According to PBEsol on HSE06 geometries, C on O's site next to Sr on Zr's site in monoclinic ZrO2 (P21/c) (charge -1, spin 1/2, on the O site with 3 Zr at a mean 2.09 Å, about C1 symmetry, nucleus: Zr with 7 O at 2.05 to 2.27 Å, 3.13 Å from the atom with the most spin) (remark: the sign means little, as η is near 1) has an e²qQ/h (⁹¹Zr) of -24.1 MHz.